## 4H-SiC, C–Mg defect pair ($\mathrm{C_{i}}$–$\mathrm{Mg_{Si}}$), 4H polytype, quasi-cubic silicon site, -1 charge state, spin-1/2, approximately Cs symmetry
HSE results
spin population summed over all C atoms: 0.77 electrons
spin population summed over all Mg atoms: 0.00 electrons
spin population summed over all Si atoms: 0.23 electrons

## diamond (C), Mn on C's site, charge +1, spin 1, about C3v symmetry
HSE results
spin population summed over all C atoms: -0.26 electrons
spin population summed over all Mn atoms: 2.26 electrons